(11-21)-oriented hcp zirconium surface by r2SCAN+rVV10 => work function Φ 3.43 eV; vs experiment: Zr (P63/mmc): work function 4.05 eV (thermionic)
BaGa2As2 in No. 14 by the study of doping limits (r2SCAN, against HSE06's band edges) => n-type Fermi-level pinning position below the conduction band edge 0.21 eV, p-type Fermi level limit above E_v -0.44 eV
Hf5Ag3N in No. 193, non-spin-polarized by r2SCAN => cell volume per atom 17.9 Å3/atom
CdGeBi2 in I-42d by r2SCAN+rVV10 => formation energy from the elements 0.17 eV atom⁻¹
Pb4Sn11TaTe16 in No. 8 by r2SCAN+rVV10 => net magnetization 0.09 μB per atom
BaMg2Ge2 in No. 139 by r2SCAN+rVV10, for its lowest face => E_surf 0.72 J/m², work function 3.38 eV
NiAs-type titanium arsenide by r2SCAN+rVV10 => shear modulus G 74 GPa, modulus of elasticity 187 GPa
(110)-oriented antiperovskite Sc3AlC surface in No. 221 by r2SCAN+rVV10 => work function Φ 2.54 eV
Mg14ZrCd in P-6m2 by r2SCAN => Wulff shape elongation 1, equilibrium morphology flatness 1.1, Wulff area ratio A_{hkl}/A_total for the dominant form 43 %, average surface energy γ_avg of the Wulff particle 0.78 J/m², formation energy ΔE_f for a 5 nm crystallite 0.139 eV atom⁻¹, sphericity of the Wulff shape 0.94
Hf3Ir in No. 121 by r2SCAN => cell volume per atom 20.1 Å3/atom
ScAgPo2 in No. 164 by r2SCAN+rVV10 => formation energy from the elements -0.67 eV atom⁻¹
Ag2MgGeTe4 in No. 121 by r2SCAN => formation energy from the elements -0.32 eV atom⁻¹